Pca2₁ HfO2 with 12.5% Sc on cation sites, compensated by vacancies on 3.12% of O sites, stress-free, Hf28Sc4O62 SQS supercell, one configuration
functional: r2SCAN+rVV10
remark: not checked against measurements
bulk modulus (Voigt–Reuss–Hill average): 219 GPa
shear modulus G (VRH): 104 GPa

Al, diffusion of Al-site Ru via Al vacancies, path: the lowest for long-range travel
functional: RPBE
E_m: 1.71 eV

Si in place of one Ru atom 4.2 Å below the Al/Ru-terminated RuAl(110) surface
functional: BEEF-vdW on rescaled rev-vdW-DF2 geometries
remark: the same calculation in rev-vdW-DF2 missed its lab check on pure metals
formation energy of substitutional Si on the Ru site (referenced to the elemental solids): 0.80 eV

borosilicate glass with 4 B per 15 Si and one extra Co atom, charge state +1, averaged over the lowest-energy site in each cell
functional: r2SCAN meta-GGA
remark: this method missed its lab check; the glass is a bond-switching model
d_min(Co–X), X = any neighbouring atom: 1.98 Å

Li-Rh-Ga compound Li2RhGa (F-43m), r2SCAN-relaxed structure
functional: HSE06 + Boltzmann transport with a constant mean free path
remark: the same calculation in r2SCAN missed its lab check; the mean Hall coefficient's sign depends on the scattering that is assumed
ordinary low-field Hall coefficient R_H at 295 K (negative for electrons): -0.255 ×10⁻¹⁰ m³/C

layered hexagonal (held flat) GaN with Zn on 12.5% of the cation sites and Zr on 12.5% of the cation sites, stress-free, one quasi-random Ga36Zn6Zr6N48 cell
functional: r2SCAN+rVV10
cell volume per cation: 23.20 Å³
c/a ratio: 1.402

CH2(ads) → CH(ads) + H(ads) on the W(110) surface
functional: RPBE//rev-vdW-DF2
remark: not checked against measurements
ΔE_rxn (species adsorbed separately): -0.92 eV

OH-terminated amorphous HfO2 (6.7 OH nm⁻²), Xe atom (no bond to the surface) of reacted XeF2 (split into Xe (with no bond to the surface) and 2 × F (on Hf)), θ = 0.84 nm⁻²
functional: r2SCAN on r2SCAN+rVV10 geometries
remark: one small patch, and a learned potential made the glass; other products may be lower
Xe Bader charge (ground state): 0.01 e
net Bader charge of the core-ionized xenon atom, core-hole charge included: 0.96 e
adsorbate Bader electron gain in the core-hole state (overstates charge transfer): 0.08

rutile TiO2 with 2 Dy_Ti and 1 V_O per 12-f.u. cell, lowest-energy configuration found, relaxed to zero stress, space group P1, parent rutile axes with a ≤ b
functional: DFT (PBEsol)
remark: not checked against measurements; the rutile cell is partly reconstructed; the rutile cell can't hold a distortion that may lower it
cell parameter a: 4.680 Å
length of lattice vector b: 4.695 Å
c: 3.075 Å
cell volume divided by the number of formula units: 33.67 Å³
maximum deviation of the cell angles from 90°: 4.7 °

the reaction Co(C2H5)Cl* → Co(C2H4)Cl* + H* on Al/Co-terminated CoAl(110)
functional: r2SCAN+rVV10//rev-vdW-DF2
remark: the same calculation in rev-vdW-DF2 missed its lab check; the energy of spin polarization is rev-vdW-DF2's; the program warned about an electronic state; may be too high, as its change with spin is borrowed; the barrier may be too low, as DFT didn't follow the whole path; the slab's lower magnetic state isn't used
intrinsic activation energy of the surface step, from the adsorbed reactant: 0.15 eV

gaseous CH3OCHCH2OCH3
functional: ωB97M-V//ωB97X-D3(BJ)
remark: not checked against measurements
IE_ad: 6.31 eV

nonpolar layered hexagonal AlN with its layers held flat and beryllium substituting for 4.17% of the cations and oxygen for 4.17% of the anions, stress-free, Al46Be2N46O2 SQS supercell, one configuration
functional: r2SCAN+rVV10
cell volume per cation: 19.22 Å³
c/a ratio: 1.256